DFT results

## N diffusion along the Σ13 (31-40)[0001] symmetric tilt grain boundary in hcp Ru
r2SCAN results
remark: this method missed its lab check
energy of the substitutional N above the most stable state of N there: 0.88 eV
energy of the interstitial N above the most stable state of N there: 0.00 eV

## N diffusion along the coincidence interface between Ir (111) and the Ta-terminated (0001) face of WC-type TaN, near-coincidence 16:13 cell, rotated through 13.9°, TaN layer under 2.7% and 2.7% in-plane strain
PBEsol results
remark: the same calculation in r2SCAN missed its lab check; an idealized interface
energy of the substitutional N above the most stable state of N there: 0.97 eV
energy of the interstitial N above the most stable state of N there: 0.00 eV